Calculated properties

Within r2SCAN meta-GGA, Rb2Au3 (space group Immm) is found to have a resistivity ρ at 300 K of 18.2 micro-ohm cm. Within r2SCAN meta-GGA, Li3CaPt2SnBi (space group P-4m2) is found to have a hyperbolic bandwidth of 0.00 eV, a metric chroma (C*) of 9, a L* of 60, an a* (redness/greenness) of 2, a b* (yellowness/blueness) of -8 and a smallest principal value of ħω_p of 3.75 eV. Within r2SCAN meta-GGA, Sn6ON7 (space group R3m) is found to have a calculated density of 7.21 g/cm³, an energy above the lowest-energy combination of other phases of 157 meV/atom, an E_coh of 4.02 eV per atom and a D(EF) of 0.11 per eV per atom. Within r2SCAN+rVV10, ordered ZnSnSb0.5As1.5 (space group C2) is found to have a compression modulus of 60 GPa. Measurements on RuSb2 (Pnnm) find a density of 9.063 g/cm³ (loellingite, 298 K). Within r2SCAN+rVV10, marcasite-type RuSb2 (space group Pnnm) is found to have a calculated density of 8.97 g/cm³, an energy above the lowest-energy combination of other phases of -153 meV/atom and an E_coh of 4.39 eV per atom. Within Boltzmann equation in r2SCAN, MgNiO2 (space group R-3m) (temperature: 300) (remark: without scattering by spins) is found to have an isotropic average of the lattice thermal conductivity tensor at 300 K (Boltzmann transport, r2SCAN meta-GGA) of 23.57 W/(m·K), a lattice contribution to the thermal conductivity along the least conducting axis at 300 K, calculated by solving the BTE with the r²SCAN functional of 20.79 W/(m·K) and a κL,max/κL,min at 300 K (r2SCAN, BTE) of 1.20. Sc20Zr7N26 (space group Fm-3m) was studied in r2SCAN meta-GGA, where its intermediate principal plasma energy normalized to the largest equals 1, its solar absorptance of a flat surface equals 54 %, its daylight transmittance at a film thickness of 200 nm equals 7 %, its plasmonic FOM (−Re ε/Im ε) at 555 nm equals 0.00, its R(555 nm) equals 8 % and its variation of reflectance R with polarisation at 555 nm equals 0 points. copper cadmium oxide (Cu3CdO4) (space group Pm-3n) was studied in r2SCAN+U, where its calculated density equals 7.13 g/cm³ and its energy above the lowest-energy combination of other phases equals 58 meV/atom. Cs2Au intermetallic (space group I4/mmm) was studied in r2SCAN+rVV10, where its formation enthalpy equals -0.22 eV per atom. LaMg7Al5 intermetallic (space group Imm2) was studied in r2SCAN meta-GGA, where its compression modulus equals 56 GPa. Within a learned potential, on a structure that the potential relaxed and DFT didn't, GeNb5Te3 (space group Cm) is found to have an equilibrium volume V0 from ML force field relaxation only (no DFT relaxation) of 20.56 Å^3/atom, a MLIP formation energy (MLIP-relaxed structure, no DFT relaxation) of -0.448 eV per atom and a ΔE_MLIP vs. competing phases (MLIP-relaxed, not DFT-relaxed) of 68 meV/atom. Within r2SCAN meta-GGA, potassium calcium vanadium oxide (KCaVO4) (space group P21/c) (temperature: 300) is found to have a lattice thermal conductivity along the most conductive direction at 300 K (BTE, r2SCAN) of 1.12 W/(m·K), a mean κ_lat at 300 K with no phonon–isotope scattering (r2SCAN phonon BTE) of 0.90 W/(m·K), a Γ_4ph/Γ_total of heat-carrying phonons at 300 K (r2SCAN, BTE) of 25.2 %, a r2SCAN BTE mean free path Λ50 at 50% thermal conductivity accumulation at 300 K of 4.0 nm, a lattice contribution to the thermal conductivity along a at 300 K (Boltzmann transport, r2SCAN functional) of 1.12 W/(m·K) and a b-axis κl at T = 300 K obtained by solving the BTE with the r²SCAN functional of 0.73 W/(m·K). In2ZrS4 (space group Imma) was studied in r2SCAN meta-GGA, where its formation enthalpy equals -1.03 eV per atom. Within r2SCAN+rVV10, Cu2SnBi6 intermetallic (space group R-3m) is found to have a compression modulus of 43 GPa. Within r2SCAN+rVV10, Ba2Sr2Bi3SnO12 (space group R-3) is found to have a formation enthalpy of -2.15 eV per atom. barium bismuth oxide (Ba4Bi2O) (space group I4mm) was studied in r2SCAN+rVV10, where its magnetic moment per atom equals 0.00 Bohr magnetons per atom. Within r2SCAN meta-GGA, ordered CdSe0.75S0.25 (space group P63mc) is found to have a formation enthalpy of -0.77 eV per atom. A (102)-oriented surface of InSb3Te6 (space group P21/m) was studied in r2SCAN+rVV10 (remark: may be polar), where its surface energy equals 0.28 J m-2. A (10-11)-oriented surface of 9R-barium manganite was studied in r2SCAN+U, where its surface energy equals 0.87 J m-2. KAl2GeAs (space group P21/c) was studied in HSE06 hybrid DFT, where its calculated smallest direct gap equals 0.98 eV. Within r2SCAN meta-GGA, KNaSrHgSbAs (space group Pmc21) is found to have a calculated density of 5.14 g/cm³, an energy above the lowest-energy combination of other phases of 1 meV/atom and an E_coh of 2.37 eV per atom. A (100)-oriented surface of NbWTc2 intermetallic (space group Fm-3m) was studied in r2SCAN meta-GGA, where its surface energy equals 3.06 J m-2. Within r2SCAN meta-GGA, LiSr4B3P6 (space group Im-3m) is found to have a formation enthalpy of -0.77 eV per atom. Within HSE06 hybrid DFT, KLuMg6Se2S6 (space group R-3m) is found to have a magnetic moment per atom of 0.00 Bohr magnetons per atom.